Computed values

Task: estimate the r2SCAN result for monoclinic La2Ir2Sn (C2/c).
Answer: interband ε2 averaged over 800–2500 nm 32

Task: estimate the r2SCAN result for tetragonal ThPt3Si (I4mm).
Answer: interband ε2 averaged over 800–2500 nm 37

Q: What does r2SCAN give for Ba2Au7Bi (P-4m2)?
A: The interband ε2 averaged over 800–2500 nm is 35.

Task: estimate the r2SCAN result for Pd9CuAl2 (P4/mmm).
Answer: interband ε2 averaged over 800–2500 nm 47

Task: estimate the r2SCAN result for orthorhombic Hf2ZrZnN (Cmcm).
Answer: interband ε2 averaged over 800–2500 nm 21

Q: What does r2SCAN give for monoclinic Pt4Cu3 (C2/m)?
A: The interband ε2 averaged over 800–2500 nm is 73.

Task: estimate the r2SCAN result for hexagonal Zr3Co2Zn3 (P-62m).
Answer: interband ε2 averaged over 800–2500 nm 45

Q: What does r2SCAN give for tetragonal IrZn2Al (I4/mmm)?
A: The interband ε2 averaged over 800–2500 nm is 7.4.

Q: What does r2SCAN give for orthorhombic Sc3Sb2Se (Immm)?
A: The interband ε2 averaged over 800–2500 nm is 6.9.

Q: What does r2SCAN give for tetragonal PdPt9Ga2 (P4/mmm)?
A: The interband ε2 averaged over 800–2500 nm is 60.

Q: What does r2SCAN give for trigonal Cr2Te3 (P-31c)?
A: The interband ε2 averaged over 800–2500 nm is 16.

Q: What does r2SCAN give for monoclinic Ba3In2Si4 (C2/m)?
A: The interband ε2 averaged over 800–2500 nm is 14.

Task: estimate the r2SCAN result for monoclinic BaAu11Ge (C2/m).
Answer: interband ε2 averaged over 800–2500 nm 53

Task: estimate the r2SCAN result for orthorhombic NbNi4 (Imma).
Answer: interband ε2 averaged over 800–2500 nm 53

Task: estimate the r2SCAN result for monoclinic Pd8Si2Bi (C2/m).
Answer: interband ε2 averaged over 800–2500 nm 33

Q: What does r2SCAN give for monoclinic TiTa5C4 (C2/m)?
A: The interband ε2 averaged over 800–2500 nm is 30.